Calculated properties

[r2SCAN+rVV10] Cs2Cu2PaSe4 (space group C2/m, #12): electrons per atom (filled shells, Cs 5p) = 6.0, band centre from the valence band top (filled shells, Cs 5p) = -9.85 eV, electrons per atom (filled shells, Cu 3d) = 9.8, band centre from the valence band top (filled shells, Cu 3d) = -2.46 eV, electrons per atom (filled shells, Pa 6d) = 2.5, electrons per atom (filled shells, Pa 5f) = 1.9
[r2SCAN+U] KMnF3 (space group I4/mcm, #140): electrons per atom (filled shells, K 3p) = 6.0, band centre from the valence band top (filled shells, K 3p) = -12.45 eV, electrons per atom (filled shells, Mn 3d) = 5.2, band centre from the valence band top (filled shells, Mn 3d) = -1.57 eV, electrons per atom (filled shells, F 2p) = 5.8, band centre from the valence band top (filled shells, F 2p) = -4.17 eV
[DFT (r2SCAN)] GaAsO4 (space group C2221, #20): electrons per atom (filled shells, Ga 4s) = 0.5, band centre from the valence band top (filled shells, Ga 4s) = -6.04 eV, electrons per atom (filled shells, Ga 4p) = 0.7, band centre from the valence band top (filled shells, Ga 4p) = -3.43 eV, electrons per atom (filled shells, As 4s) = 0.5, band centre from the valence band top (filled shells, As 4s) = -8.17 eV
[r2SCAN+U] AcFeO3 (space group Imma, #74): electrons per atom (filled shells, Fe 3d) = 5.7, band centre from the valence band top (filled shells, Fe 3d) = -5.44 eV, electrons per atom (filled shells, Ac 6d) = 1.1, band centre from the valence band top (filled shells, Ac 6d) = -2.94 eV, electrons per atom (filled shells, Ac 5f) = 0.4, band centre from the valence band top (filled shells, Ac 5f) = -2.62 eV
[DFT (r2SCAN)] Fe2NiP (space group I-4): electrons per atom (filled shells, Fe 3d) = 6.8, band centre from the Fermi level (filled shells, Fe 3d) = -2.70 eV, electrons per atom (filled shells, Ni 3d) = 8.8, band centre from the Fermi level (filled shells, Ni 3d) = -2.41 eV, electrons per atom (filled shells, P 3p) = 3.9, band centre from the Fermi level (filled shells, P 3p) = -5.91 eV
[r2SCAN+rVV10] La3SnN2 (space group Pmmn, #59): electrons per atom (filled shells, Sn 5p) = 2.9, band centre from the Fermi level (filled shells, Sn 5p) = -0.77 eV, electrons per atom (filled shells, N 2p) = 3.8, band centre from the Fermi level (filled shells, N 2p) = -1.97 eV
[r2SCAN+U] Ti3Sn2V(PO4)6 (space group R3): electrons per atom (filled shells, V 3d) = 3.1, band centre from the valence band top (filled shells, V 3d) = -3.04 eV, electrons per atom (filled shells, P 3p) = 1.0, band centre from the valence band top (filled shells, P 3p) = -7.65 eV, electrons per atom (filled shells, O 2p) = 5.0, band centre from the valence band top (filled shells, O 2p) = -5.41 eV
[DFT (r2SCAN)] Pd15CuBi4 (space group P4/mmm, #123): electrons per atom (filled shells, Bi 6p) = 2.9, band centre from the Fermi level (filled shells, Bi 6p) = -4.70 eV
[DFT (r2SCAN)] Y2Ir2Ga3 (space group C2/m, #12): electrons per atom (filled shells, Ga 4p) = 2.2, band centre from the Fermi level (filled shells, Ga 4p) = -3.42 eV
[DFT (r2SCAN)] alamosite (PbSiO3): electrons per atom (filled shells, O 2p) = 5.1, band centre from the valence band top (filled shells, O 2p) = -3.11 eV
[r2SCAN+rVV10] Th6RuTe2 (space group P-62m, #189): electrons per atom (filled shells, Te 5s) = 1.5, band centre from the Fermi level (filled shells, Te 5s) = -12.47 eV, electrons per atom (filled shells, Te 5p) = 4.0, band centre from the Fermi level (filled shells, Te 5p) = -4.47 eV
[r2SCAN+U+rVV10] K2AgMnBr5 (space group Cmc21, #36): electrons per atom (filled shells, Br 4p) = 5.6, band centre from the valence band top (filled shells, Br 4p) = -1.79 eV
[DFT (r2SCAN)] BaZr(AsO4)2 (space group P-3, #147): electrons per atom (filled shells, Ba 5p) = 6.0, band centre from the valence band top (filled shells, Ba 5p) = -10.35 eV, electrons per atom (filled shells, Zr 4d) = 1.7, band centre from the valence band top (filled shells, Zr 4d) = -3.58 eV, electrons per atom (filled shells, As 4s) = 0.5, band centre from the valence band top (filled shells, As 4s) = -8.12 eV
[DFT (r2SCAN)] SrCa2Ni9 (space group R-3m, #166): electrons per atom (filled shells, Ni 3d) = 8.9, band centre from the Fermi level (filled shells, Ni 3d) = -1.75 eV
[DFT (r2SCAN)] La3ON2 (space group Immm, #71): electrons per atom (filled shells, La 5d) = 1.5, band centre from the Fermi level (filled shells, La 5d) = -2.84 eV, electrons per atom (filled shells, La 4f) = 0.2, band centre from the Fermi level (filled shells, La 4f) = -2.66 eV, electrons per atom (filled shells, O 2p) = 4.8, band centre from the Fermi level (filled shells, O 2p) = -4.73 eV
[r2SCAN+rVV10] Zn3Sb2(NH3)12S8·2NH3 (space group P-1, #2): electrons per atom (filled shells, Zn 3d) = 10, band centre from the valence band top (filled shells, Zn 3d) = -4.99 eV, electrons per atom (filled shells, Sb 5s) = 1.3, band centre from the valence band top (filled shells, Sb 5s) = -10.37 eV, electrons per atom (filled shells, Sb 5p) = 2.5, band centre from the valence band top (filled shells, Sb 5p) = -5.46 eV
[DFT (r2SCAN)] Ca3Pt2Ag (space group Cmmm): electrons per atom (filled shells, Pt 5d) = 9.5, band centre from the Fermi level (filled shells, Pt 5d) = -2.81 eV, electrons per atom (filled shells, Ag 4d) = 9.9, band centre from the Fermi level (filled shells, Ag 4d) = -5.24 eV
[DFT (r2SCAN)] GdCu4Al8 (space group I4/mmm, #139): electrons per atom (filled shells, Gd 5d) = 2.7, band centre from the Fermi level (filled shells, Gd 5d) = -2.86 eV, electrons per atom (filled shells, Gd 4f) = 7.0, band centre from the Fermi level (filled shells, Gd 4f) = -5.41 eV, electrons per atom (filled shells, Cu 3d) = 9.7, band centre from the Fermi level (filled shells, Cu 3d) = -4.39 eV
[DFT (r2SCAN)] HfTiN (space group C2/m, #12): electrons per atom (filled shells, Hf 5d) = 2.7, band centre from the Fermi level (filled shells, Hf 5d) = -2.22 eV, electrons per atom (filled shells, Ti 3d) = 2.7, band centre from the Fermi level (filled shells, Ti 3d) = -1.93 eV, electrons per atom (filled shells, N 2p) = 4.1, band centre from the Fermi level (filled shells, N 2p) = -5.27 eV
[DFT (r2SCAN)] La2Cu5Ga3 (space group Ibam, #72): electrons per atom (filled shells, Ga 4s) = 1.3, band centre from the Fermi level (filled shells, Ga 4s) = -6.42 eV, electrons per atom (filled shells, Ga 4p) = 2.5, band centre from the Fermi level (filled shells, Ga 4p) = -2.41 eV
[DFT (r2SCAN)] Na4Zr2Ge3O12 (space group R-3c, #167): electrons per atom (filled shells, Zr 4d) = 1.8, band centre from the valence band top (filled shells, Zr 4d) = -2.95 eV, electrons per atom (filled shells, Ge 4s) = 0.5, band centre from the valence band top (filled shells, Ge 4s) = -6.56 eV, electrons per atom (filled shells, Ge 4p) = 1.0, band centre from the valence band top (filled shells, Ge 4p) = -3.60 eV
[DFT (r2SCAN)] TiCuAu2 (space group Pmmm, #47): electrons per atom (filled shells, Ti 3d) = 2.9, band centre from the Fermi level (filled shells, Ti 3d) = -1.97 eV, electrons per atom (filled shells, Cu 3d) = 9.8, band centre from the Fermi level (filled shells, Cu 3d) = -2.55 eV, electrons per atom (filled shells, Au 5d) = 9.6, band centre from the Fermi level (filled shells, Au 5d) = -5.13 eV
[DFT (r2SCAN)] LaFe2C3 (space group Cmcm, #63): electrons per atom (filled shells, C 2p) = 3.2, band centre from the Fermi level (filled shells, C 2p) = -4.61 eV
[DFT (r2SCAN)] Gd2GaSbO7 (space group Imma, #74): electrons per atom (filled shells, O 2p) = 4.9, band centre from the valence band top (filled shells, O 2p) = -2.58 eV
[DFT (r2SCAN)] Sr8RhAgAu2 (space group P2/m, #10): electrons per atom (filled shells, Rh 4d) = 9.2, band centre from the Fermi level (filled shells, Rh 4d) = -1.62 eV, electrons per atom (filled shells, Ag 4d) = 9.9, band centre from the Fermi level (filled shells, Ag 4d) = -5.20 eV, electrons per atom (filled shells, Au 5d) = 9.9, band centre from the Fermi level (filled shells, Au 5d) = -4.83 eV
[DFT (r2SCAN)] Sr2Ca2In2N (space group I41/amd, #141): electrons per atom (filled shells, In 5s) = 1.5, band centre from the Fermi level (filled shells, In 5s) = -5.13 eV, electrons per atom (filled shells, In 5p) = 3.0, band centre from the Fermi level (filled shells, In 5p) = -1.12 eV, electrons per atom (filled shells, N 2p) = 4.9, band centre from the Fermi level (filled shells, N 2p) = -2.12 eV
[r2SCAN+rVV10] Ca2Au2Sb (space group Immm, #71): electrons per atom (filled shells, Au 5d) = 9.8, band centre from the Fermi level (filled shells, Au 5d) = -5.18 eV, electrons per atom (filled shells, Sb 5s) = 1.8, band centre from the Fermi level (filled shells, Sb 5s) = -9.78 eV, electrons per atom (filled shells, Sb 5p) = 4.4, band centre from the Fermi level (filled shells, Sb 5p) = -3.16 eV
[DFT (r2SCAN)] Sc6C2O3N (space group C2/m): electrons per atom (filled shells, N 2p) = 4.3, band centre from the Fermi level (filled shells, N 2p) = -4.10 eV
[DFT (r2SCAN)] Tm3Pt (space group Pnma, #62): electrons per atom (filled shells, Tm 5d) = 2.0, band centre from the Fermi level (filled shells, Tm 5d) = -1.79 eV, electrons per atom (filled shells, Pt 5d) = 8.9, band centre from the Fermi level (filled shells, Pt 5d) = -4.01 eV
[DFT (r2SCAN)] YPdIn2 (space group I4mm, #107): electrons per atom (filled shells, Y 4d) = 2.1, band centre from the Fermi level (filled shells, Y 4d) = -2.22 eV, electrons per atom (filled shells, Pd 4d) = 9.3, band centre from the Fermi level (filled shells, Pd 4d) = -3.30 eV, electrons per atom (filled shells, In 5s) = 1.1, band centre from the Fermi level (filled shells, In 5s) = -5.89 eV
[DFT (r2SCAN)] TiCoPtGa (space group F-43m): electrons per atom (filled shells, Ti 3d) = 2.9, band centre from the Fermi level (filled shells, Ti 3d) = -2.73 eV, electrons per atom (filled shells, Co 3d) = 7.8, band centre from the Fermi level (filled shells, Co 3d) = -2.55 eV, electrons per atom (filled shells, Pt 5d) = 8.9, band centre from the Fermi level (filled shells, Pt 5d) = -4.69 eV
[r2SCAN+U] BaSrPbMn2Al9O20 (space group P1, #1): electrons per atom (filled shells, Mn 3d) = 4.8, band centre from the valence band top (filled shells, Mn 3d) = -4.13 eV, electrons per atom (filled shells, Al 3p) = 0.7, band centre from the valence band top (filled shells, Al 3p) = -4.37 eV, electrons per atom (filled shells, O 2p) = 5.2, band centre from the valence band top (filled shells, O 2p) = -3.34 eV